Calculated properties

| formula | symmetry | theory | remark | magnetic moment [μB per atom] |
|---|---|---|---|---|
| orthorhombic Cu₅O₈Pt₂Zn | No. 71 | r2SCANh | the magnetic order is undecided | 0.06 |